Computed values

methyl-functionalized amorphous SiO<sub>2</sub> (model of SiOCH) with 2.8 Si-CH<sub>3</sub>/nm² and 1.4 OH/nm², reaction Ru(chd)(CO)3 → Ru(chd)(CO)2* + CO (Ru(chd)(CO)3 = tricarbonyl(1,3-cyclohexadiene)ruthenium), 1.45 nm² cell | r²SCAN+rVV10 (remark: one patch of a glass that a learned potential made; the slab may have a lower form) | length of the new Ru-O bond in the product 2.37 Å